1. hexagonal CsCuTe (P63/mmc): HSEsol calculated minimum vertical gap between the valence and conduction bands 1.53 eV, density 5.50 g cm⁻³
2. monoclinic RbCd3InO5 (P2/m): DFT-HSE06 calculated minimum vertical gap between the valence and conduction bands 1.44 eV